Simulation summary

r2SCAN meta-GGA gives rhombohedral Ni4BiO8 (space group #166) a density of 5.99 g/cm³ and a cohesive energy of 4.37 eV/atom.
r2SCAN meta-GGA predicts that orthorhombic Al9Ir3Ca2 (space group #63) has a density of 6.33 g/cm³, an energy above competing phases of -68 meV/atom, a cohesive energy of 4.94 eV/atom and a states at Fermi level of 0.33 per eV per atom.
DFT (PBEsol) gives hexagonal Ti3C2As (space group #194) a density of 5.65 g/cm³, an energy above competing phases of -12 meV/atom and a states at Fermi level of 0.59 per eV per atom.
r²SCAN+U predicts that orthorhombic V2SrO5 (space group #59) has a density of 4.19 g/cm³ and an energy above competing phases of -1 meV/atom.
r2SCAN meta-GGA predicts that tetragonal Ga18NiNd4 (space group #139) has a density of 7.13 g/cm³, an energy above competing phases of 33 meV/atom and a states at Fermi level of 0.27 per eV per atom.
r2SCAN meta-GGA predicts that triclinic Pd2F5 (space group #2) has a density of 5.49 g/cm³, an energy above competing phases of 40 meV/atom and a cohesive energy of 3.21 eV/atom.
r²SCAN+D4 gives monoclinic ZnPSeS2 (space group #12) a density of 3.76 g/cm³ and an energy above competing phases of 7 meV/atom.
r2SCAN meta-GGA gives monoclinic CdAg2GeS4 (space group #7) a density of 4.76 g/cm³, an energy above competing phases of -13 meV/atom and a cohesive energy of 3.26 eV/atom. Measurements on CdAg2GeS4 (orthorhombic) find a density of 4.827 g/cm³ (calculated from X-ray cell).
r2SCAN meta-GGA predicts that rhombohedral Sn2Zr5C3 (space group #166) has a density of 7.09 g/cm³, an energy above competing phases of -2 meV/atom, a cohesive energy of 6.69 eV/atom and a states at Fermi level of 0.27 per eV per atom.
r²SCAN+rVV10 gives orthorhombic Zn2HgS3 (space group #43) a density of 5.59 g/cm³, an energy above competing phases of 22 meV/atom and a cohesive energy of 2.93 eV/atom.
r²SCAN+rVV10 gives rhombohedral Al2Te3 (aluminum telluride) (space group #167) a density of 5.43 g/cm³, an energy above competing phases of 97 meV/atom and a cohesive energy of 3.43 eV/atom. When Al2Te3 (disordered-vacancy wurtzite type, P63mc) is measured, the density is 4.54 g/cm³. When Al2Te3 (phase not stated) is measured, the cohesive energy is 3.36 eV per atom (heats of formation).
r²SCAN+rVV10 predicts that triclinic HfBi5Ag18Se18 (space group #1) has a density of 7.74 g/cm³, an energy above competing phases of 83 meV/atom, a cohesive energy of 3.22 eV/atom and a states at Fermi level of 0.04 per eV per atom.